Simulation summary

Compound  Symmetry  Method  Result
VCoGa₂  P4/mmm  DFT (r2SCAN)  vanadium 3d occupation number per atom 4.0; centre of gravity of the occupied V 3d states with respect to the Fermi energy -1.78 eV; cobalt 3d occupation number per atom 8.0; centre of gravity of the occupied Co 3d states with respect to the Fermi energy -1.88 eV; gallium 4s occupation number per atom 1.0; centre of gravity of the occupied Ga 4s states with respect to the Fermi energy -7.68 eV
La₂PtSi₂  C2/m  DFT (r2SCAN)  mean atoms-in-molecules (AIM) charge on La 1.49 e; mean atoms-in-molecules (AIM) charge on Pt -1.64 e; mean atoms-in-molecules (AIM) charge on Si -0.66 e